First-principles data

Task: estimate the r²SCAN result for YbP (Fm-3m).
Answer: minimum Yb–P interatomic distance 2.80 Å